DFT results

compound & symmetry & case & functional & remark & log10 of the defect diffusion coefficient in cm²/s at 300 °C \\
\hline
rhodium silicide (RhSi) & P2$_{1}$3 & Si_Rh-V_Rh pair & PBEsol + transition-state theory with r2SCAN vibrations & the same calculation in r2SCAN missed its lab check on diffusion in compounds; a lower path may exist & -25.6 \\